DFT results

We ran PBEsol ΔSCF on r2SCAN+rVV10 geometries on a surface Al atom (bonded to 5 O; 0.6 Å below the adsorbate-free surface's top heavy atom) beside reacted Ta(NMe2)5 (split into C8H24N4Ta (on Al and O) and C2H6N (on Al)) on pristine (0001) facet of α-phase Al₂O₃ (coverage 0.73 per nm²) (remark: its lab check passed, but had no case like this; other products may be lower) and found that its Al 2p3/2 core-level shift with respect to the substrate line is -0.47 eV.
We ran RPBE ΔSCF on r2SCAN+rVV10 geometries on a surface Al atom (bonded to 6 Ni and 4 Al, and to N of the adsorbate; 0.1 Å above the adsorbate-free surface's top heavy atom) beside intact adsorbed N2O on pristine NiAl (110) facet (coverage 1.08 per nm²) (remark: its lab check passed, but had no case like this; at best metastable, as a reacted form is lower) and found that its Al 2p3/2 core-level shift with respect to the substrate line is 0.25 eV.